First-principles data

Q: What does MACE-MPA-0 (machine-learned potential) give for SrCaGe2N2 (space group P21/m) (2 + 2 superlattice)?
A: The G_VRH is 32.24 GPa, the VRH Young's modulus is 82.70 GPa, the ν_VRH is 0.282, the longitudinal sound velocity vl (polycrystalline) is 4.732 km s⁻¹, the shear sound speed (polycrystalline) is 2.605 km s⁻¹ and the Debye temperature (elastic) is 332.8 K.

Task: estimate the BLYP result for RuSb (space group Pnma, orthorhombic) (remark: doubtful: it includes the strain energy of another functional's geometry).
Answer: formation energy per atom 0.2 eV per atom

Task: estimate the PET-OMat-S (machine-learned potential) result for TaNbFe4Pt2 (space group P4/mmm, tetragonal) (superlattice period 2 + 2).
Answer: atomic volume 14 Å^3/atom

Task: estimate the DFT-PBEsol result for NbP2 (niobium diphosphide) (space group C2/m, monoclinic).
Answer: atomic volume 16 Å^3/atom